Computed values

- (100) YAg8 surface in I4/mmm, 8.8-Å-thick slab: rev-vdW-DF2 (remark: doubtful) DOS within ~0.2 eV of EF 0.517 states/eV per atom
- (11-20) CaAlAsO surface in P6_3mc, 5.8-Å-thick slab: sX-LDA calculated direct gap Eg,dir 2.013 eV
- CuIn2AsS2 in I-4m2, Se at the S position, substituted fraction x = 1/10: DFT (PBEsol) substitution energy E_sub 0.16 eV
- ZrSe2Cl2 in C2/m, sheet, 2-layer stack: rev-vdW-DF2 electron affinity 4.83 eV